Calculated properties

| Compound | Symmetry | Functional | Result |
|---|---|---|---|
| monoclinic ZnMgCa4O6 | C2/m | hybrid DFT (HSE06) | calculated bandgap 5.28 eV |
| YCuP | P-62m | DFT (r2SCAN) | DOS near EF (about ±0.2 eV) 0.792 states/eV per atom |